Calculated properties

* NaCl-type YSb: optB86b-vdW compression modulus 64 GPa [measured: bulk modulus 66 GPa (NaCl type)]
* potassium tantalum niobium sulfide K2TaNbS6 (space group Fm-3m): DFT-PBE a 9.736 Å, ρ 3.918 g cm⁻³, average nearest-neighbor distance 2.633 Å